First-principles data

CuSeS [Pca21, orthorhombic], (001) biaxial strain, ε = +1% | DFT-PBE | largest Se–ligand distance in the first coordination shell 2.213 angstrom | strain perpendicular to the (001) plane -0.983 %
PbCsBr2I [Amm2, orthorhombic], +1.5% strain applied along the [100] axis | DFT-PBEsol | calculated band gap 1.44 eV
Cr3Ta3N4 [P4mm, tetragonal], fixed Ta3W3N4 cell | DFT-PBEsol (remark: doubtful) | D(E) averaged from about 0.2 eV below to about 0.2 eV above EF 0.448 states/eV per atom | degree of spin polarisation around EF 25.75 % | highest spin moment of any atom 2.065 μ_B
Zn3MgCa2O6 [R3, rhombohedral] | DFT-PBEsol (remark: doubtful) | directional harmonic mean hole mass ⟨1/mh*⟩⁻¹ 0.869 mₑ
AlMn3Ni4 [Im-3m, cubic] | DFT-PBEsol | magnetic moment 1.60 μB per atom
CdSnS3 [R3m], -1.5% uniaxial strain along [1-100] | PBE+D3 | calculated band gap 0.00 eV
Pt2OTe, free-standing 2D crystal | DFT (LDA) | mean nearest-neighbour distance 2.342 angstrom | thickness excluding van der Waals radii 3.937 angstrom | lattice parameter a 3.468 angstrom | ⟨d⟩ from the O site to its 3 NNs 2.098 angstrom
Li2SeO [P-6m2, hexagonal] | SevenNet-0 (machine-learned potential) (remark: doubtful: it relaxed to a cell whose proportions differ from the given one's by over 8%; without LO-TO splitting) | ω_max(Γ) 889 cm^-1
BaSrTi2O6 [Pm], +2.4% biaxial strain in the (100) plane | TPSS | me* 0.62 mₑ
ordered Mg0.5Zn0.5O [R3m, rhombohedral], (0001) biaxial strain, ε = -1.5% | DFT-PBE | E(ε) − E(0) 4.524 meV per atom | ⟨σ∥⟩ (tension positive) -3.815 GPa
MnPS3, free-standing 2D crystal | DFT (LDA) (remark: not the ground state) | highest spin moment of any atom 4.276 μ_B
CuAl [Pm-3m, cubic] | DFT-r2SCAN (remark: doubtful: it includes the strain energy of another functional's geometry) | relative total energy (P-1 phase taken as zero) 64.94 meV per atom
Zn2SSe [Pmn21] | DFT-PBEsol | volume 20.7 A^3/atom
Ni2Pt [C2/m, monoclinic] | MACE-MPA-0 (machine-learned potential) | E_form -0.04 eV/atom
SnW2TaSe3S5 [P3m1, trigonal], (0001) biaxial strain, ε = +2.4% | PBE+D3(BJ) (remark: doubtful: the k-mesh, or the interpolation on it, may be too coarse) | volume 20.4 A^3/atom
Li4YTaO6 [C2] | DFT-PBEsol (remark: without LO-TO splitting) | ω_max(Γ) 751 cm^-1
B2NP [P-4m2, tetragonal] | DFT-PBEsol | compression modulus 227 GPa
Nb2TaCN2 [P-6m2, hexagonal] | PET-MAD-S 1.6 (machine-learned potential) | lowest optical phonon frequency at Γ (imaginary shown as negative) 127.5 cm^-1
NbInBa4O8 [C2/m, monoclinic], (100) biaxial strain, ε = +1% | DFT-r2SCAN | largest In–ligand distance in the first coordination shell 2.255 angstrom | strain perpendicular to the (100) plane -0.788 %
AgAuCu2Sn4 [P3m1] | DFT (LDA) | D(E) averaged from about 0.2 eV below to about 0.2 eV above EF 0.374 states/eV per atom
ordered GaTe0.5Se0.5 [P-3m1, trigonal] | PET-OMAD-S+D3(BJ) (machine-learned potential) | elastic stiffness c44 14.02 GPa | Poisson's ratio νH in the Hill approximation 0.254
Sc2InGaO6 [P-6m2] | SevenNet-0 (machine-learned potential) (remark: without LO-TO splitting) | ω_max(Γ) 678 cm^-1
SnZn [Pbca, orthorhombic] | DFT (LDA) | E_form 0.18 eV/atom
Mo2W2Se3Te5 [P3m1, trigonal] | rev-vdW-DF2 | E_form -0.31 eV/atom